DFT results

CHN5O3 (Cc) by rVV10 => E_f 0.1 eV/atom